| formula | space group | case | theory | result | experimental value |
|---|---|---|---|---|---|
| NbRu₂Al | P4/mmm | +2.4% uniaxial strain along [100], other dimensions held | DFT-PBE | density of states within about 0.2 eV of the Fermi energy 0.322 states/eV per atom; E_strained − E_unstrained 8.837 meV/atom; uniaxial stress (+ tensile, − compressive) 8.218 GPa | - |
| Sn₃N₄ (tin nitride) | I-43d | - | RPBE | calculated minimum direct band gap 0.299 eV | Sn3N4 (γ, spinel, Fd-3m): band gap 1.6 eV (direct, approximate) |